First-principles data

With r²SCAN, we obtain for LaCuS2 (space group P3m1, #156) (shear strain of +2.25% between the [0001] and [1-100] directions) a strain energy per atom of 0.788 meV per atom and a shear stress component of 0.504 GPa.
With SG4, we obtain for CdSb2 (space group I4122, #98) a cell volume per atom of 30.2 Å^3/atom.